First-principles data

r²SCAN ΔSCF on r²SCAN+rVV10 geometries run on (0001) face of hexagonal-phase La₂O₃ after hydroxylation, with OH at an areal density of 10.0 nm⁻², In atom (in C2H6In; bonded to 2 C, and to 2 O of the surface) of the adsorbed product of the step O-H* + InMe3 → O-InMe2* + CH4, coverage 0.83 per nm² (remark: not checked against measurements; one of several forms of this termination; the surface is metastable, as it has a lower form; the product may have lower forms) finished: initial-state part of the In 3d5/2 shift (relative to In bonded to 3 C in gaseous InMe3) = -1.11 eV